revPBE+D3(BJ) run on trigonal In3NPSb in No. 156 finished: ΔHf = 0.18 eV/atom